Computed values

InGaPSb (P3m1), applied [0001]–[1-100] shear of +2.25% / DFT-HSE06 / calculated smallest direct gap 0.549 eV / energy relative to the unstrained cell 1.172 meV/atom / shear stress 0.611 GPa
Cd2Hg2STe3 (Pmm2) / DFT-PBEsol / energy of formation -0.28 eV/atom
Ba4CoCuO6 (C2/m) / r2SCAN+rVV10 / largest spin moment on one atom 1.681 μB
NaFeS3 (R-3), -1% isotropic strain within the (0001) plane / DFT-PBEsol / energy relative to the unstrained cell 1.568 meV/atom / mean in-plane stress, positive in tension -1.356 GPa
Lu3YO (Pm-3m), at 0.5 GPa / DFT (LDA) (remark: without LO-TO splitting) / top optical phonon 305 cm-1
CdSnTe2 (R-3m), with the lattice vectors of MgSnTe2 / DFT-r2SCAN / resistivity from phonons at 300 K (in the basal plane) 110.9 μΩ cm / resistivity from phonons at 300 K (along c) 102.0 μΩ cm / electron-phonon coupling constant λ 0.623 / electrons' mean free path at 300 K 5.272 nm
AlNiF6 (R-3) / DFT-PBEsol (remark: doubtful: two programs disagree under PBEsol) / net moment 0.38 μB/atom
Fe2Al (I4/mcm) / SevenNet-l3i5 (machine-learned potential) / volume 13.2 Å³/atom
MnCoPtNi (Pmmm), -0.75% isotropic strain within the (001) plane / DFT-r2SCAN / volume 12.8 Å³/atom
Zr4RhCu (Cmmm) / DFT-HSE06 / bulk modulus 130 GPa
Zn6S3Se2Te (R3m) / PBE0-1/3 / calculated band gap 2.48 eV
Ti3In (P4/mmm) / DFT-HSE06 / volume 18.0 Å³/atom
HfZrNi4 (F-43m) / vdW-DF / density of states within about 0.2 eV of the Fermi level 0.903 states/eV per atom
Pt7Ni2 (P-31m), at 5 GPa / vdW-DF-cx / net moment 0.36 μB/atom
CeSnO4 (P4/mmm), (1,1) superlattice / LAK (remark: doubtful) / hole mass (harmonic mean over directions) 1.446 m_e
Co2Ag3 (R-3m) / DFT-r2SCAN / density 9.787 g/cm³ / mean distance to the nearest neighbour 2.733 Å / lattice constant a 2.733 Å / lattice constant c 34.73 Å / mean distance from the Co site to its 12 nearest neighbours 2.747 Å
Ga3NPAs (P3m1), at 10 GPa / DFT-PBEsol (remark: doubtful) / resistivity from phonons at 300 K (in the basal plane) 58.84 μΩ cm / resistivity from phonons at 300 K (along c) 116.7 μΩ cm / electron-phonon coupling constant λ 0.197 / electrons' mean free path at 300 K 13.60 nm
InGaSTe (P-3m1) / PBEsol+D3 / energy of formation -0.38 eV/atom
NbIrCo2 (P4/mmm) / DFT-HSE06 / volume 12.7 Å³/atom
Sc2LiGa3 (P3m1) / PET-MAD-S 1.6 (machine-learned potential) / energy of formation -0.56 eV/atom
xenotime-type lutetium orthoarsenate / DFT-r2SCAN / bulk modulus 154 GPa
VSe2 (vanadium(IV) selenide) (P6_3mc) / rVV10 / net moment 0.25 μB/atom
Ga4BP5 (I-4) / PET-MAD-S 1.6 (machine-learned potential) / volume 18.1 Å³/atom
MoNi3 (P6_3/mmc) / MACE-MPA-0 (machine-learned potential) (remark: without LO-TO splitting) / top optical phonon 212 cm-1
PbHg4Te3Se2 (C2/m) / DFT-HSE06 / energy of formation -0.15 eV/atom
tetragonal barium tungsten oxide, C2/c before relaxation / DFT-r2SCAN / energy of formation -2.88 eV/atom; vs observed: formation enthalpy -407 kcal/mol (298 K)
Ta2MoIr (Fm-3m) / DFT-HSE06 / density of states within about 0.2 eV of the Fermi level 0.511 states/eV per atom / mean Fermi velocity 4.911 10⁵ m/s
KNaLiSb (R3m), with the lattice vectors of KNaLiAs / DFT-PBEsol / density of states within about 0.2 eV of the Fermi level 0.066 states/eV per atom
LuZr3N4 (Pm-3m) / DFT-PBEsol / bulk modulus 251 GPa
ZnCd4S2Se3 (R3m), -2% isotropic strain within the (0001) plane / PET-OMAD-S (machine-learned potential) (remark: without LO-TO splitting) / top optical phonon 300 cm-1
Rh5Ge3 (Cmmm), with the lattice vectors of Rh5Sn3 / PET-OMat-S (machine-learned potential) (remark: without LO-TO splitting) / top optical phonon 188 cm-1
WIn2PO8 (Cmmm) / PET-MAD-S 1.6 (machine-learned potential) / volume 10.9 Å³/atom